DFT results

Calculations on the reaction SiC3H9* + Cl* → SiC2H6Cl* + CH3* at a full inhibitor layer of chlorotrimethylsilane (bound by SiMe3Cl → SiC3H9* + Cl*; 2.2 per nm²) on bare TiN(100) surface (cell footprint 1.78 nm²) with transition-state theory on r²SCAN+rVV10 (remark: this method missed its lab check on layers' densities and losses; the products may lie far above their lowest places; with estimated vibrations) yield a log10 of the rate constant of the reverse reaction in s⁻¹ at 250 °C of 8.1.
With transition-state theory on ωB97M-V//r²SCAN+rVV10, we obtain for the reaction Hf(NMe2)4 → HfC8H24N4(H)* (in which the surface's O-H bond parts, with what it took from the surface in brackets; Hf(NMe2)4 = tetrakis(dimethylamido)hafnium) at a full inhibitor layer of butyl(dimethylamino)dimethylsilane (bound by SiMe2(nBu)(NMe2) + H* → SiC6H15* + C2H7N; 2.5 per nm²) on amorphous HfO₂ film surface with an areal OH density of 6.7/nm² (1.19 nm² slab cell, gas phase at 10 Pa) (remark: not checked against measurements; a product has no bond to the surface, and might desorb; one patch of a glass that a learned potential made; with estimated vibrations) a log10 of the rate constant of the reverse reaction in s⁻¹ at 250 °C of 9.8.
With transition-state theory on rev-vdW-DF2//r²SCAN+rVV10, we obtain for the reaction RuO4 → RuO3* + O* at a full inhibitor layer of butanethiol (bound by BuSH → C4H9S* + ½ H2; 5.7 per nm²) on bare ruthenium(0001) (1.57 nm² slab cell, gas phase at 10 Pa) (remark: not checked against measurements; each molecule is taken to wait as the bound ion; from a constrained structure, not a true saddle; the inhibitors move aside, over an unknown barrier; the rate leaves out the wait in a deeper state, so may be far too fast; the top may be a constrained point on the way into the layer; with estimated vibrations) a log10 of the rate constant of the reverse reaction in s⁻¹ at 250 °C of -18.3 and a log10 of the reaction probability at 250 °C of -9.8.
Calculations on the reaction [C4H9S]* + Si(NCO)4 → NCO* + [C4H9S]Si(NCO)3 at a full inhibitor layer of butanethiol (bound by BuSH → C4H9S* + ½ H2; 5.9 per nm²) on bare molybdenum(110) (1.54 nm² slab cell, gas phase at 10 Pa) with transition-state theory on rev-vdW-DF2//r²SCAN+rVV10 (remark: not checked against measurements; from a constrained structure, not a true saddle; the top may be a constrained point on the way into the layer; with estimated vibrations) yield a log10 of the rate constant of the reverse reaction in s⁻¹ at 250 °C of 1.8 and a log10 of the reaction probability at 250 °C of -31.6.
With transition-state theory on optB88-vdW//r²SCAN+rVV10, we obtain for the reaction [C6H6N]* + WF6 → F* + [C6H6N]WF5* at a full inhibitor layer of aniline (bound by aniline → C6H6N* + ½ H2; 2.7 per nm²) on bare W(110) (1.48 nm² cell, gas at 10 Pa) (remark: not checked against measurements; from a constrained structure, not a true saddle; with estimated vibrations) a log10 of the rate constant of the reverse reaction in s⁻¹ at 400 °C of 5.8.
With transition-state theory on rev-vdW-DF2//r²SCAN+rVV10, we obtain for the reaction [C2H5S2]* + Ru(tmm)(CO)3 → [C2H5S2]Ru(tmm)(CO)2* + CO (Ru(tmm)(CO)3 = tricarbonyl(trimethylenemethane)ruthenium) at a full inhibitor layer of 1,2-ethanedithiol (bound by ethanedithiol + NH2* → C2H5S2* + NH3; 3.4 per nm²) on amorphous Si₃N₄ with surface densities of 4.3 NH₂ and 4.3 NH per nm² (1.16 nm² slab cell, gas phase at 10 Pa) (remark: not checked against measurements; an unconfirmed saddle; its edge-sharing tetrahedra may be unusually reactive; one patch of a glass that a learned potential made; the reference layer relaxed to a lower form; the slab has a lower form; with estimated vibrations) a log10 of the rate constant of the reverse reaction in s⁻¹ at 250 °C of 3.5 and a log10 of the reaction probability at 250 °C of -16.2.
Calculations on the reaction HfCp(NMe2)3 → C11H22HfN3* + H* (by C-H scission; HfCp(NMe2)3 = (cyclopentadienyl)tris(dimethylamido)hafnium) at a full inhibitor layer of isopropanol (bound by iPrOH → C3H7O* + ½ H2; 3.4 per nm²) on bare Cu(111) (1.48 nm² cell, gas at 10 Pa) with transition-state theory on optB88-vdW//r²SCAN+rVV10 (remark: not checked against measurements; a product has no bond to the surface, and might desorb; the inhibitors move aside, over an unknown barrier; with estimated vibrations) yield a log10 of the rate constant of the reverse reaction in s⁻¹ at 250 °C of 11.5.
Calculations on the reaction Mo(NMe2)3* + H2 → MoH(NMe2)2* + HNMe2 on methylated amorphous SiO2 (a model of SiOCH), with 2.8 Si-CH3 and 1.4 OH per nm², carrying the product of O-H* + Mo(NMe2)4 → O-Mo(NMe2)3* + HNMe2 (1.45 nm² slab cell, gas phase at 10 Pa) with transition-state theory on ωB97M-V//r²SCAN+rVV10 (remark: not checked against measurements; a structure isn't fully relaxed; one patch of a glass that a learned potential made; the reference surface isn't in its lowest form; the reference surface relaxed to a lower form; the slab may have a lower form) yield a log10 of the rate constant of the reverse reaction in s⁻¹ at 250 °C of 1.7, an E_a for desorption of the gaseous product (Arrhenius, 250 °C) of 0.79 eV and a log10 of the desorption rate constant of the gaseous product in s⁻¹ at 250 °C of 9.7.
Calculations on the reaction O-H* + SiMe2(C2H4CF3)(NMe2) → O-SiMe2(C2H4CF3)* + HNMe2 (SiMe2(C2H4CF3)(NMe2) = (dimethylamino)dimethyl(3,3,3-trifluoropropyl)silane) on amorphous Al₂O₃ film surface with an areal OH density of 7.2/nm² (1.11 nm² slab cell, gas phase at 10 Pa) with transition-state theory on HSE06-D3(BJ)//r²SCAN+rVV10 (remark: r2SCAN+rVV10 missed its lab check on sticking probabilities; a higher saddle may lie on the way; one patch of a glass that a learned potential made; the saddle covers only part of the step; the slab has a lower form) yield a log10 of the rate constant of the reverse reaction in s⁻¹ at 250 °C of -4.5.
Calculations on the reaction Si-H* + Ru(tmm)(CO)3 → Si-Ru(CO)3(tmm·H)* (Ru(tmm)(CO)3 = tricarbonyl(trimethylenemethane)ruthenium) on Si(100) (2×1) reconstructed surface with every dimer atom capped by one H (1.18 nm² slab cell, gas phase at 10 Pa) with transition-state theory on ωB97M-V//r²SCAN+rVV10 (remark: r2SCAN+rVV10 missed its lab check on sticking probabilities; from a constrained structure, not a true saddle; with estimated vibrations) yield a log10 of the rate constant of the reverse reaction in s⁻¹ at 250 °C of -14.3 and a log10 of the reaction probability at 250 °C of -17.1.